DFT-PBE gives MgIn (R-3m) a DOS within ~0.4 eV of E_F of 0.393 states/eV per atom.

DFT-r2SCAN gives AlGa2InPN3 (Pm, monoclinic) a DOS within ~0.4 eV of E_F of 0.053 states/eV per atom.

DFT (LDA) gives AlGaSb2 (C222) a DOS within ~0.4 eV of E_F of 0.377 states/eV per atom.

r²SCAN+rVV10 gives Pt2SnSe6 (P-3m1, trigonal) a DOS within ~0.4 eV of E_F of 0.167 states/eV per atom.

LAK predicts that a neutral tungsten vacancy (V_W) in WTiSi4 (F222, orthorhombic) (36-atom host supercell) has a DOS within ~0.4 eV of E_F of 0.302 states/eV per atom.

DFT-PBEsol gives neutral iron on the germanium site (Fe_Ge) in FeCu2GeS4 (I-42m, tetragonal) (32-atom host supercell) (remark: not the ground state) a DOS within ~0.4 eV of E_F of 0.529 states/eV per atom, a spin polarization near the Fermi level of -36.59 %, a total spin magnetic moment of the cell of 19.06 μB and a highest spin magnetic moment among all atomic sites of 3.108 μB.

WC predicts that a neutral ruthenium vacancy (V_Ru) in PdRuSi4 (R-3m, rhombohedral) (24-atom host supercell) (remark: doubtful) has a DOS within ~0.4 eV of E_F of 0.357 states/eV per atom.

PBE+D3(BJ) gives a neutral selenium vacancy (V_Se) (next to 3 Ta) in SnW2TaSe3S5 (P3m1, trigonal) (48-atom host supercell) a DOS within ~0.4 eV of E_F of 0.258 states/eV per atom.

DFT-r2SCAN predicts that the neutral nitrogen interstitial (N_i) in V2Ta Laves phase (Fd-3m, cubic) (24-atom host supercell) (remark: doubtful) has a DOS within ~0.4 eV of E_F of 0.675 states/eV per atom.

DFT-PBE gives cadmium substituting for zinc (Cd_Zn) in B2 ZnMn (1 out of 16) a DOS within ~0.4 eV of E_F of 0.604 states/eV per atom, a total spin magnetic moment of the cell of 0.000 μB and a highest spin magnetic moment among all atomic sites of 3.291 μB.

DFT (LDA) gives V substituting for Ti in Pb2NbTiO6 (P4/mmm) (1 in 4) a DOS within ~0.4 eV of E_F of 0.236 states/eV per atom, a spin polarization near the Fermi level of 9.74 %, a total spin magnetic moment of the cell of 1.713 μB and a highest spin magnetic moment among all atomic sites of 1.198 μB.

DFT-PBEsol gives NiIrSi4 (R-3m, rhombohedral) a DOS within ~0.4 eV of E_F of 0.236 states/eV per atom.